Calculated properties

- thallium monochloride in Pm-3m, cubic: rVV10 (remark: without LO-TO splitting) highest zone-center phonon 62 cm⁻¹; vs experimental value: zone-centre TO phonon = 63 cm⁻¹ (infrared reflectivity oscillator fit)